Calculated properties

When Os1 P4 Ru1 [P2/m, #10] is calculated with r²SCAN, the shear modulus is 162 GPa, the modulus of elasticity is 387 GPa, the Poisson's ratio ν is 0.20, the density is 7.82 g/cc, the bulk modulus B is 208 GPa and the universal anisotropy index A^U is 0.45. We ran r²SCAN+rVV10 on Al1 La1 Te3 [C2/m, #12] and found that its energy above hull (E_hull) is 68 meV atom⁻¹, its cohesive energy per atom is 4.23 eV per atom, its density is 5.55 g/cc and its energy of formation including the spin-orbit interaction is -1.129 eV per atom. When Mo1 Ru3 [Pmm2, #25] is calculated with r²SCAN, the electric field gradient Vzz at Mo is 2.71 ×10²¹ V/m², the Mo-site field-gradient asymmetry parameter is 0.72, the size of the Mo NMR quadrupolar coupling CQ is 1.44 MHz and the highest ν_NQR(Mo) is 0.400 MHz. We ran r²SCAN on Ba3YIn4 [P4/mmm] and found that its d(log moment)/d(log volume) is 5.51 and its bulk modulus B is 30.7 GPa.